- rhombohedral Al<sub>5</sub>AsBi<sub>2</sub>Sb<sub>2</sub> in R3m: DFT-PBEsol average volume per atom 29 Å^3/atom